DFT results

When rhombohedral In7P3As4 (space group No. 160) is calculated with PET-OMAD-S (machine-learned potential), the volume is 27.0 Å³ per atom. When SrMgAg2AlIn (space group C2/m) is calculated with PBEsol, the longitudinal speed of sound in a polycrystal is 3.974 km/s, the transverse speed of sound in a polycrystal is 2.189 km/s and the elastic Debye temperature is 255.5 K. We ran r²SCAN+D3(BJ) on triclinic CuZnI3Br (space group No. 1) and found that its energy of formation is -0.63 eV per atom. We ran BLYP on orthorhombic Cu2SiSe3 (space group No. 36) and found that its mean electron mass is 0.10 electron masses. We ran r2SCAN on Cd2Fe3Si (space group R-3m) (+2.4% biaxial strain in the (0001) plane) and found that its net moment is 1.26 μB per atom. When tetragonal GdOH (space group No. 129) is calculated with LDA+U, the volume is 10.8 Å³ per atom. When monoclinic ordered SiS0.5Te1.5 (space group No. 8) is calculated with LDA, the energy of formation is -0.13 eV per atom. We ran LDA on SbAsOS2 (space group Cmc21) (remark: doubtful: it includes the strain energy of another functional's geometry) and found that its energy of formation is -0.58 eV per atom.